Relaxed structures from a DFT study of these cases:
- the reaction Ni(CO)2* + CO(g) → Ni(CO)3* at the added Ni atom (originally bonded to 3 Ni) on Ni(111) with an adatom
- the reaction Ni(CO)3* → Ni(CO)3(g) at the added Ni atom (originally bonded to 3 Ni) on Ni(111) with an adatom
- the reaction Ni* + 3 CO(g) → Ni(CO)3(g) at the added Ni atom (originally bonded to 3 Ni) on Ni(111) with an adatom
- the etch reaction Ni(s) + 3 CO(g) → Ni(CO)3(g) of bulk Ni (Fm-3m)
- the added Ni atom (originally bonded to 3 Ni) carrying 2 CO on Ni(111) with an adatom
- the added Ni atom (originally bonded to 3 Ni) carrying 3 CO on Ni(111) with an adatom

They can include metastable forms and reference structures, such as a clean host or a free molecule. Learned potentials proposed many of the starting structures, and made any amorphous part.

A slab (3 C, 76 Ni and 3 O atoms, net moment 56 μB), relaxed in r2SCAN+rVV10 with the first 25 atoms held:
82
Lattice="12.2514 0 0 6.1257 10.61 0 0 0 25" pbc="T T F"
Ni 1.225 0.707 6
Ni 3.675 0.707 6
Ni 6.126 0.707 6
Ni 8.576 0.707 6
Ni 11.026 0.707 6
Ni 2.45 2.829 6
Ni 4.901 2.829 6
Ni 7.351 2.829 6
Ni 9.801 2.829 6
Ni 12.251 2.829 6
Ni 3.675 4.951 6
Ni 6.126 4.951 6
Ni 8.576 4.951 6
Ni 11.026 4.951 6
Ni 13.477 4.951 6
Ni 4.901 7.073 6
Ni 7.351 7.073 6
Ni 9.801 7.073 6
Ni 12.251 7.073 6
Ni 14.702 7.073 6
Ni 6.126 9.195 6
Ni 8.576 9.195 6
Ni 11.026 9.195 6
Ni 13.477 9.195 6
Ni 15.927 9.195 6
Ni 2.45 1.418 7.973
Ni 4.9 1.419 7.973
Ni 7.35 1.42 7.982
Ni 9.803 1.42 7.971
Ni 12.251 1.417 7.979
Ni 6.129 3.538 7.967
Ni 8.572 3.549 7.995
Ni 11.015 3.544 7.975
Ni 13.477 3.54 7.985
Ni 3.693 3.55 7.983
Ni 4.917 5.663 8
Ni 7.349 5.664 7.97
Ni 9.805 5.664 7.956
Ni 12.242 5.664 7.984
Ni 14.705 5.659 7.986
Ni 6.123 7.761 7.979
Ni 8.574 7.785 7.967
Ni 11.026 7.763 7.995
Ni 13.476 7.777 7.975
Ni 15.929 7.778 7.991
Ni 7.352 9.887 7.977
Ni 9.799 9.902 7.975
Ni 12.249 9.9 7.982
Ni 14.703 9.904 7.974
Ni 17.155 9.898 7.982
Ni 8.626 6.397 9.95
Ni 9.817 8.531 9.945
Ni 2.449 0.009 9.955
Ni 4.902 0.002 9.957
Ni 9.798 0 9.958
Ni 12.248 0.02 9.951
Ni 1.225 2.12 9.959
Ni 3.665 2.115 9.954
Ni 6.119 2.084 9.959
Ni 8.586 2.104 9.955
Ni 11.023 2.124 9.956
Ni 2.45 4.242 9.955
Ni 4.889 4.236 10.03
Ni 7.334 4.196 9.992
Ni 9.801 4.244 10.015
Ni 12.272 4.231 9.957
Ni 13.477 6.37 9.965
Ni 15.902 6.372 9.966
Ni 7.338 8.506 10.004
Ni 12.257 8.489 9.961
Ni 14.694 8.495 9.962
Ni 17.123 8.503 9.967
Ni 13.478 10.604 9.963
Ni 6.134 6.38 10.138
Ni 11.039 6.361 10.072
C 9.837 5.648 11.328
C 6.024 4.457 11.439
C 6.91 7.55 11.484
Ni 7.644 5.602 11.898
O 9.601 5.572 12.525
O 6.097 4.382 12.648
O 6.97 7.549 12.682

A molecule (3 C, 1 Ni and 3 O atoms), relaxed in r2SCAN+rVV10:
7
pbc="F F F"
Ni -0.004 -0.009 0.006
C 1.009 0.52 1.363
O 1.662 0.866 2.232
C -1.711 0.47 -0.07
O -2.807 0.782 -0.121
C 0.699 -0.999 -1.289
O 1.153 -1.63 -2.123
